| Formula | Symmetry | Case | Functional | Remark | Result |
|---|---|---|---|---|---|
| VSiO3 (001) surface | C2/c, #15 | 7.4 Å slab | DFT-HSE06 | not the ground state | largest spin moment on one atom 2.336 μB |
| AlScN2 | Pmc21, #26 | substitutional Ge impurity at the Al site, 1 in every 8 substituted | DFT-HSE06 | doubtful | net spin moment of the cell 0.000 μB; largest spin moment on one atom 0.000 μB |
| Mn6CN2 (11-20) surface | P-31m, #162 | 7.1 Å slab | MACE-MPA-0 (machine-learned potential) | - | surface energy 1.71 J/m2 |
| TiSc5As6 (010) surface | C2/m, #12 | 11.4 Å slab | MACE-MPA-0 (machine-learned potential) | - | surface energy 1.21 J/m2 |
| SnGe7 | Imm2 | neutral Ge vacancy (site 5 of 7), 32-atom cell | HISS | - | density of states within about 0.4 eV of the Fermi level 0.125 states/eV per atom |
| IrFe3 | Pmmn, #59 | - | DFT-PBEsol | doubtful | volume 11.0 Å³/atom |
| NiRu3ScY | R3m, #160 | - | DFT-r2SCAN | - | calculated band gap 0.00 eV |
| Mg2NbPd3 | P4/mmm | - | SG4 | doubtful: it includes the strain energy of another functional's geometry | formation energy -0.54 eV/atom |
| Ta6W5Mo | Immm | (010) surface, 20.4 Å film | DFT-r2SCAN | - | density of states within about 0.2 eV of the Fermi level 0.766 states/eV per atom |
| BiLa6Se5 | C2/m, #12 | substitutional Te impurity at the Se site (site 1 of 3), 1 in every 15 substituted | DFT (LDA) | - | density of states within about 0.4 eV of the Fermi level 0.510 states/eV per atom |
| PtCuO2 | R-3m | - | DFT-r2SCAN | - | lattice constant a 2.905 Å; lattice constant c 18.11 Å; density 10.94 g/cm³; mean distance to the nearest neighbour 1.961 Å; mean distance from Pt to its 2 nearest neighbours 1.952 Å |
| CrTi4N5 (110) surface | I4/mmm, #139 | 8.4 Å slab | HISS | not the ground state | magnetic moment 0.25 μB/atom |
| ZrTi2MoGe8 | C222 | - | DFT-r2SCAN | - | density 7.370 g/cm³; mean distance to the nearest neighbour 2.627 Å; lattice constant a 8.706 Å; lattice constant b 8.859 Å; lattice constant c 5.048 Å; mean distance from Zr to its 10 nearest neighbours 2.849 Å |
| LaLuW2O8 | C2 | - | DFT-HSE06 | doubtful: it includes the strain energy of another functional's geometry | formation energy -2.71 eV/atom |
| MoSi2-type AlAu2 | - | substitutional Pt impurity at the Al site, 1 in every 9 substituted | DFT-HSE06 | - | substitution energy 0.94 eV |
| Al4Cu2Ti3 (010) surface | C2/m, #12 | 8.5 Å slab | AM05 | doubtful: it includes the strain energy of another functional's geometry | surface energy 2.01 J/m2 |
| ZrHf3S7Se | P3m1, #156 | substitutional Sb impurity at the Hf site (site 2 of 3), 1 in every 12 substituted | vdW-DF-cx | - | calculated gap between filled and empty levels 0.000 eV |
| SnMnTl2Te4 (100) surface | I-42m, #121 | 8.4 Å slab | DFT-PBEsol | not the ground state | electron affinity 4.54 eV |
| MnBaP | P4/nmm, #129 | substitutional As impurity at the P site, 1 in every 8 substituted | DFT-r2SCAN | - | density of states within about 0.4 eV of the Fermi level 0.604 states/eV per atom; spin polarisation near the Fermi level -28.70 %; net spin moment of the cell 14.59 μB; largest spin moment on one atom 2.242 μB |
| RbK5AsBi | P-6m2, #187 | - | DFT-PBEsol | - | formation energy -0.32 eV/atom |
| Mo2Ti2Se7Te | Pm, #6 | - | DFT-r2SCAN | doubtful: it includes the strain energy of another functional's geometry | formation energy -0.80 eV/atom |
| Ag4NiSc5 (110) surface | P4/mmm, #123 | 6.9 Å slab | DFT-HSE06 | - | calculated band gap 0.00 eV |
| PdPtSrO6 | P312, #149 | - | r²SCAN+rVV10 | - | volume 13.8 Å³/atom |
| Pb2FeLiO6 | - | (010)-oriented film, ≈8-Å-thick layer with the outermost Pb substituted by Sn, indices in the ordered crystal's lattice basis | BEEF-vdW | - | magnetic moment 0.41 μB/atom |
| WZnN2 | P63mc, #186 | - | DFT-r2SCAN | - | lattice constant a 2.923 Å; lattice constant c 11.48 Å |
| TaSmNaKO5 (100) surface | P4/nmm, #129 | 11.3 Å slab | DFT-PBEsol | doubtful: the cells may differ in a second way, such as a distortion that only some of them made, so their differences needn't come from the stated change | work function 2.82 eV |
| Cu2Au4Ni | I4/mmm, #139 | neutral vacancy on the Ni sublattice, periodic cell with 28 atoms | DFT-r2SCAN | doubtful: the average over energy may be far from the value at the Fermi level itself, and can even change the other way | density of states within about 0.4 eV of the Fermi level 0.395 states/eV per atom |
| SnSi3 | P-4m2, #115 | neutral vacancy on the Si sublattice (site 3 of 5), periodic cell with 24 atoms | BLYP | - | largest spin moment on one atom 0.014 μB |
| Sc4Ge2O | I4/mmm, #139 | substitutional Sn impurity at the Ge site, 1 in every 10 substituted | r²SCAN+SOC | doubtful: it includes the strain energy of another functional's geometry | substitution energy 0.41 eV |
| 4H-GeC | P63mc | neutral Ge vacancy (site 1 of 2), 32-atom cell | PBEsol+D3(BJ) | doubtful: the moment doesn't fit the electron count, so bands are partly filled on this k-mesh | net spin moment of the cell 0.500 μB; largest spin moment on one atom 0.169 μB |
| NiCuAl | I4mm | - | DFT-r2SCAN | - | lattice constant a 2.901 Å; lattice constant c 8.380 Å |
| Pt2LuSi2 | P4/nmm, #129 | neutral Lu interstitial, periodic cell with 30 atoms | DFT-r2SCAN | - | density of states within about 0.4 eV of the Fermi level 0.322 states/eV per atom |